When AlB2N3 (space group Imm2) (at 2 GPa) is calculated with r²SCAN, the longest distance from B to its first shell of neighbours is 1.635 Å and the change in volume is -0.640 %.